First-principles data

DFT (r2SCAN) gives Mn2Sc2O7 (Fd-3m) a magnetic moment of 0.55 Bohr magnetons per atom.